Calculated properties

According to RPA@r2SCAN, HfZrN2 (P63/mmc) has a formation energy from the elements of -1.9 eV per atom. According to GGA-PBEsol, BaGa3Si (I4mm) has a cell volume per atom of 22 Å^3/atom. At the RPA@r2SCAN level, AlSb (P63/mmc) shows a formation energy from the elements of -0.1 eV per atom. Experimentally, AlSb (sphalerite, F-43m) has a formation enthalpy of -12.44 kcal/mol (298 K, extrapolated from 800 K with constant ΔCp, solid-electrolyte emf). At the r2SCAN meta-GGA level, Cu2Zr8AsP (P422, no. 89) (SL with (m, n) = (1, 1)) shows a cell volume per atom of 19 Å^3/atom. At the r2SCAN meta-GGA level, Mg2SnGeO6 (C2/m) (1 + 1 superlattice) (remark: doubtful) shows a reciprocal of the direction-averaged inverse hole effective mass of 1.947 mₑ. According to PET-MAD-S 1.6 (machine-learned potential), ordered Os4Al0.5Ga0.5 (P4/n, no. 85) (SL with (m, n) = (2, 2)) has a G_Hill of 159.3 GPa, a Hill-averaged Young's modulus of 410.1 GPa, a Hill-averaged Poisson ratio of 0.287, a longitudinal wave speed cL in a polycrystal of 5.275 km s⁻¹, a S-wave velocity of the polycrystalline material of 2.884 km s⁻¹ and an elastic Debye temperature θD of 397.0 K. At the r2SCAN+D3(BJ) level, LuCsTe2 (R-3m, no. 166) shows a formation energy from the elements of -1.6 eV per atom. According to GGA-PBEsol, Co6TiTa (I4mm, no. 107) (SL with (m, n) = (1, 1)) has a cell volume per atom of 12 Å^3/atom.